DFT results

formula  case  functional  remark  energy relative to 3 perovskite CaZrO3 + 1 rock-salt CaO [meV per formula unit]
RP-type layered perovskite Ca₄Zr₃O₁₀  at equilibrium lattice parameters  HSE06 on r2SCAN+rVV10 geometries  not checked against measurements; the Ruddlesden-Popper cell can't hold tilts that may lower it  222.1